HSE12 predicts that delta-AuSn in #194 (uniaxial strain ε = -0.5% along [0001]) has a calculated band gap of 0.0 eV. In the lab, unstrained AuSn (B8_1, P63/mmc) shows a band gap of 0 eV (a metal, no gap).
TASK gives BeZnS2 in #115 (under biaxial strain of +3% in the (001) plane) a calculated band gap of 4.4 eV.
DFT-HSE06 predicts that Zr2TiPt in #123 (lattice parameters set to Zr2TiNi values) has a calculated band gap of 0.0 eV.
DFT-r2SCAN gives TaNiCu2 in P4/mmm a calculated band gap of 0.0 eV.
DFT-HSE06 gives K2AlTlI6 in #146 a calculated band gap of 2.6 eV.
PBEsol+D3+SOC gives GaAlPSb in R3m (remark: doubtful: the gap is so narrow that the bands may be crossed or inverted) a calculated band gap of 0.1 eV.
DFT-HSE06 predicts that InAl3N4 in #38 (uniaxial strain ε = -2.4% along [100]) has a calculated band gap of 3.1 eV.
DFT-HSE06 predicts that SrPbHf2O6 in #44 has a calculated band gap of 4.6 eV.
r²SCAN+rVV10 predicts that Ga4Te3Se in #156 (at 1.5 GPa) has a calculated band gap of 0.5 eV.
DFT-HSE06 predicts that BaMn2Bi2O in P4/mmm has a calculated band gap of 0.0 eV.
LDA (VWN) gives AlBP2 in #115 (uniaxial strain ε = -1% along [110]) a calculated band gap of 0.5 eV.
B3LYP predicts that rutile GeO2 in #136 has a calculated band gap of 3.7 eV. Experiment gives it a band gap of 4.68 eV (rutile).
DFT-HSE06 gives NbCu2 in #191 (at 12 GPa) a calculated band gap of 0.0 eV.
DFT-HSE06 predicts that Zn4OTe3 in P-43m (remark: doubtful) has a calculated band gap of 0.6 eV.
LC-ωPBE gives GeSi7 in Cm (-2.4% biaxial strain in the (001) plane) a calculated band gap of 5.0 eV.
DFT (LDA) gives Ga2Te2BrI in #8 (lattice parameters set to Al2Te2BrI values) a calculated band gap of 0.8 eV.